Simulation summary

With r2SCAN with half a core hole, we obtain for an O atom (neighbours In at 2.11 Å (which has 5 O), In at 2.16 Å (5 O), In at 2.19 Å (6 O), In at 2.31 Å (6 O); 2.42 Å from the defect) at an O vacancy (charge 0; the missing O was bonded to 4 In; nearest metals In at 2.0 Å, In at 2.0 Å, In at 2.5 Å, In at 2.6 Å and In at 3.3 Å) in amorphous InZnO_x (In/Zn = 2/1) (remark: such values missed their lab check; a learned potential made the glass; it may ionize in a larger cell; includes a lasting rearrangement of the glass) a change in oxygen K-edge X-ray absorption onset energy from that of the same atom without the defect of -0.35 eV and an O K-edge XAS spectral centroid relative to that of the same atom in the absence of the defect of -0.32 eV.